With DFT-r2SCAN, we obtain for ScMgCuP2 (space group P3m1) a ρ of 3.68 g/cm3, an energy above the convex hull of competing phases of 24 meV per atom and an energy of cohesion of 4.24 eV/atom.
With DFT-r2SCAN, we obtain for Nb5Co3B10 (space group C2/m) a ρ of 7.33 g/cm3, an energy above the convex hull of competing phases of 2 meV per atom, an energy of cohesion of 6.68 eV/atom and an electronic density of states at the Fermi level N(EF) of 0.31 per eV per atom.
Calculations on NaCa2N (space group P-3m1) with DFT-r2SCAN yield a ρ of 1.83 g/cm3, an energy above the convex hull of competing phases of 5 meV per atom, an energy of cohesion of 3.18 eV/atom and an electronic density of states at the Fermi level N(EF) of 0.31 per eV per atom.
With DFT-r2SCAN, we obtain for Be7NbO9F (space group P21) (non-spin-polarized) a ρ of 3.65 g/cm3 and an energy of cohesion of 6.29 eV/atom.
Calculations on PbBrCl (space group P4/nmm) with DFT-r2SCAN yield a ρ of 6.34 g/cm3 and an energy above the convex hull of competing phases of 42 meV per atom.
Calculations on La2NiGa10 (space group I4/mmm) with DFT-r2SCAN yield a ρ of 6.98 g/cm3, an energy above the convex hull of competing phases of -10 meV per atom, an energy of cohesion of 3.69 eV/atom and an electronic density of states at the Fermi level N(EF) of 0.23 per eV per atom.
Calculations on V6ON (space group R-3) (no spin) with DFT-r2SCAN yield a ρ of 6.18 g/cm3, an energy of cohesion of 5.36 eV/atom and an electronic density of states at the Fermi level N(EF) of 0.756 per eV per atom.
Calculations on Ba3PtTe2 (space group Immm) with r2SCAN+rVV10 yield a ρ of 6.06 g/cm3, an energy above the convex hull of competing phases of 102 meV per atom and an energy of cohesion of 4.56 eV/atom.
Calculations on KTlO (space group R3m) with r2SCAN+rVV10 yield a ρ of 6.61 g/cm3, an energy above the convex hull of competing phases of 38 meV per atom and an energy of cohesion of 3.13 eV/atom.
With DFT-r2SCAN, we obtain for BaPbSn2 (space group R-3m) a ρ of 7.37 g/cm3, an energy above the convex hull of competing phases of 28 meV per atom, an energy of cohesion of 3.34 eV/atom and an electronic density of states at the Fermi level N(EF) of 0.44 per eV per atom.
With DFT-r2SCAN, we obtain for LuIn3 (space group Pm-3m) a ρ of 9.09 g/cm3, an energy above the convex hull of competing phases of -66 meV per atom, an energy of cohesion of 3.30 eV/atom and an electronic density of states at the Fermi level N(EF) of 0.48 per eV per atom.
Calculations on L12 TiZn3 (space group Pm-3m) with DFT-r2SCAN yield a ρ of 6.94 g/cm3, an energy above the convex hull of competing phases of 2 meV per atom and an electronic density of states at the Fermi level N(EF) of 0.75 per eV per atom.